Q: What does r2SCAN+rVV10 give for an inhibitor layer of diethyl sulfide (bound by Et2S → C2H5S* + C2H5*) on clean molybdenum (110) surface (1.54 nm² surface unit cell, packing density 0.7 molecules/nm²)?
A: The mean d(S-Mo) of the bonds to the surface is 2.42 Å, the mean Q_Bader of a molecule's largest adsorbed fragment is -0.60 e and the dipole moment change per cell with respect to the uninhibited surface (positive end outward = positive) is 0.78 e Å.